At the r2SCAN meta-GGA level, CuGa$_{2}$Ti in #123 shows a bulk modulus of 131 GPa.
According to r2SCAN meta-GGA, O$_{4}$SbSn in #65 has a bulk modulus of 186 GPa.
At the r²SCAN+U level, CoCs$_{2}$F$_{6}$K in #71 shows a bulk modulus of 41 GPa.
At the r²SCAN+rVV10 level, Bi$_{4}$Rh in #230 shows a bulk modulus of 46 GPa.